Calculated properties

- CsV$_2$P$_5$O$_{16}$ [Pc]: r2SCAN+U (remark: the magnetic order is undecided) net magnetic moment 0.17 μB/atom
- LaNiI [P-3m1]: r2SCAN+rVV10 net magnetic moment 0.00 μB/atom